formula; symmetry; case; method; remark; result
BaSnO3; Pm-3m; (100) face, cubic perovskite structure, 16.5 Å slab, relaxed in the 1×1 cell, cut between atomic planes 2.07 Å apart, with Ba and O outermost on one side and Sn and O on the other; r2SCAN meta-GGA; "may depend on the slab's thickness; may be a surface state"; "ionization potential of the side terminated by Ba and O 3.72 eV; ionization potential of the side terminated by Sn and O 5.68 eV"
asymmetric 48.9° grain boundary (1 -4 0)/(-10 -2 7) (Σ51) in fluorite PtAl2; -; -; r2SCAN meta-GGA; -; "areal excess volume -0.08 Å; nearest-neighbour Al–Al spacing (minimum) 2.61 Å; shortest Al–Pt interatomic distance 2.41 Å; nearest-neighbour Pt–Pt spacing (minimum) 2.78 Å"
aqueous conversion of [Sc(C6H5O7)(H2O)4] (capped octahedral, singlet, ligand bound by 1 alcohol O and 2 carboxyl O, protonated at carboxyl O) to [Sc(C6H5O7)(H2O)4] (capped trigonal prismatic, singlet, ligand bound by 1 alcohol O and 2 carboxyl O, protonated at carboxyl O); -; ligand, in any protonation state: citrate; ωB97M-V/SMD//B3LYP-D4 with 12 explicit outer waters and a learned potential's vibrations; "not checked against measurements; unsure by about 10 kJ/mol"; standard Gibbs energy change (ΔG°, 25 °C) 37.0 kJ mol⁻¹
breaking of the Hf-O bond in a cluster model of HfO2, Hf(OH)3-OHf(OH)3, on reaction with HF2⁻ in the aqueous phase; -; 6 additional explicit waters, etchant concentration 1 mol/L, via initial coordination of the entering group to the metal; ωB97M-V/SMD//B3LYP-D4; "this method missed its lab check; the metal has fewer neighbors than in many solids, so may react far more easily than its film; the metal may hold too few waters; ωB97M-V's barriers on metals are below measured ones; forms with a further bridge, which can be much lower, were left out"; "gas-phase electronic energy term in the Gibbs free energy barrier ΔG‡ at 25 °C 65.8 kJ mol⁻¹; continuum solvation component of the Gibbs free energy barrier at 25 °C -5.9 kJ mol⁻¹; zero-point component ΔE_ZPE of the Gibbs activation energy at 25 °C -5.5 kJ mol⁻¹; thermal enthalpy contribution to the Gibbs free energy of activation at 25 °C -0.2 kJ mol⁻¹; entropy term (-TΔS) of the free energy barrier at 25 °C 1.5 kJ mol⁻¹"
an extra Cl atom in amorphous Ti35Al15N50; -; in one cell, at the highest saddle of the easiest endless path, with nearby atoms Al 2.14, Ti 2.32, Ti 2.36, Ti 2.63 Å away, without zero-point energy; RPBE on rescaled r2SCAN geometries; "not checked against measurements; the glass itself settled at a saddle, which makes this unsure; a cell of the glass isn't fully settled; the settled glass's own saddles weren't calculated, which makes the barrier unsure; one hop may have a higher saddle; an unconverged hop may be higher; for H in metallic glasses such barriers are mostly above the measured ones; a learned potential made the glass"; permeation activation energy (per atom, referenced to gas-phase Cl2) 2.19 eV
MgO; Fm-3m; N on O's site next to a vacancy of O, charge 0, spin 1/2, about C2v symmetry, nucleus: O with 6 Mg at 2.08 to 2.14 Å, 2.08 Å from the atom with the most spin, mean of 2 alike; HSE06 hybrid DFT; -; site-projected net spin of p character (PAW sphere) 0.013 electrons
breaking of the In-P bond in a cluster model of InP, In(OH)2(H2O)-PH2, on reaction with OH⁻ in the aqueous phase; -; microsolvated with 1 extra H2O, 1 mol·L⁻¹ etchant, hydrolysis mechanism; r2SCAN-D4/SMD//B3LYP-D4; "this method missed its lab check; the metal has fewer neighbors than in many solids, so may react far more easily than its film; the metal may hold too few waters; with so few waters the barrier may be far off; ωB97M-V's barriers on metals are below measured ones"; "largest free energy barrier at 25 °C measured from the reactants or any preceding minimum 103.9 kJ mol⁻¹; base-10 logarithm of the per-bond Eyring rate in s⁻¹ at 25 °C and an etchant concentration of 1 mol L⁻¹ -5.4"
monoclinic HfO2; -; nearest-neighbor La_Hf–Si_Hf pair, charge 0, spin 1/2, about C1 symmetry, nucleus: Hf with 7 O at 2.01 to 2.27 Å, 2.14 Å from the atom with the most spin; PBEsol on HSE06 geometries; a lower, rearranged state exists; N↑ − N↓ in the atom's Voronoi cell -0.010 electrons
clean Pt(111) surface; -; "O atom (bonded to H and C; donating an H bond to O) of intact adsorbed acetylacetone (enol), adsorbed at an areal density of 0.94/nm²"; RPBE ΔSCF on r2SCAN+rVV10 geometries; not checked against measurements; core-level O 1s binding-energy shift (relative to O bonded to H and C in gaseous Hacac, after adding the adsorbate-free surface's work function) -0.87 eV
beta-Ga2O3; -; nearest-neighbor Ca_Ga–Va_O pair, charge 0, spin 1/2, on the O site with 3 Ga at a mean 1.91 Å and the Ga site with 6 O at a mean 2.00 Å, about C1 symmetry, nucleus: O with 3 Ga at 1.86 to 1.92 Å, 3.5 Å from the atom with the most spin; r2SCAN on HSE06 geometries; "this charge is never the stable one; in a test radical the isotropic part was over 25% off the all-electron value"; "¹⁷O Fermi contact term -18.2 MHz; anisotropic ¹⁷O hyperfine coupling constant b (A∥ = a + 2b) -2.24 MHz"
rutile TiO2; -; Co_Ti, total magnetic moment 1 μB for q = 0 and 2 μB for q = -1, metastable configuration at q = -1; HISS; "the same atoms are lower as another defect; depends on the cell's size; this method missed its lab check"; "(0/−) CTL above the VBM 0.82 eV; (0/−) CTL below the CBM 3.34 eV"
vacant N site with H introduced at the defect near the boundary between Si3N4 and (001)-oriented Si; -; a-Si3N4 side of interface 1, d = 0.3 Å; HSE06 hybrid DFT; "one site in one model; the carrier is trapped on other atoms nearby; the defect moves or rebonds away from this site; includes a wider rearrangement of the stack; its depth differs with its charge; not checked against measurements"; energy released on binding a free H atom, with the defect in charge state 0 both before and after 4.60 eV